Task: estimate the HSE06 hybrid DFT result for Co on Mg's site in MgZnO2 (space group Pmc21) (an ordered alloy, with the pure elements as reservoirs) (remark: a hybrid suits this metal reservoir poorly; not checked against measurements).
Answer: energy of defect formation with the Fermi level at the gap centre 2.34 eV, equilibrium charge state for a mid-gap Fermi level 0.00 e, formation energy at the VBM for charge state +1 0.71 eV and formation energy at the VBM for charge state 0 2.34 eV

Task: estimate the ωB97M-V/C-PCM//B3LYP-D4 result for Si-Si bond cleavage in SiF3-SiH(SiH3)2 (a cluster model of silicon) by OH⁻ in aqueous solution (3 further explicit waters, etchant at 1 mol/L, an alternative to the lowest path found, associative path) (remark: this method missed its lab check; rough, as a constrained structure stands in for a saddle).
Answer: largest free energy barrier at 25 °C measured from the reactants or any preceding minimum 54.8 kJ mol⁻¹